hydroxylated α-Al₂O₃ (0001) facet with bridge-bonded OH at a surface concentration of 15.3/nm², C atom (in a molecule with no bond to the surface; bonded to 2 H, O and C) of intact adsorbed SiMe3(OEt), coverage 0.73 per nm² / r2SCAN+rVV10 / shortest bond length C-H 1.09 Å / longest bond length C-H 1.10 Å / bond length C-O 1.43 Å / bond length C-C 1.52 Å / height above the adsorbate-free surface's top heavy atom 3.0 Å